DFT results

PBEsol predicts that beta-AlGaO3 has an energy relative to the composition-weighted average of Ga2O3 and Al2O3 in their C2/m forms of 24.61 meV per atom.